Formula; Symmetry; Functional; Tc within anisotropic Migdal-Eliashberg theory at the r2SCAN level [K]
V3MoN4; #187; anisotropic Eliashberg theory in r2SCAN; 0.0